First-principles data

When trigonal Al2InLuO6 (P-3m1) is calculated with PBEsol, the atomic volume is 11.1 A^3/atom.

We ran TPSSh on tetragonal Nb2NiOsSn2 (I-42d) and found that its computed band gap Eg is 0.62 eV.